1. baddeleyite-type hafnium oxide, F-H pair (F_i–H_i), charge -1, spin 1/2, about C1 symmetry, nucleus: Hf with 7 O at 2.07 to 2.25 Å, 3.19 Å from the atom with the most spin: DFT-HSE06 (remark: hardly checked against measurements for such a metal; this charge is never the stable one; the orbital term is left out, and may be large; the isotropic part lacks core polarization) isotropic component of the ¹⁷⁷Hf hyperfine tensor -19.2 MHz, b(¹⁷⁷Hf) in A∥ = a + 2b 5.62 MHz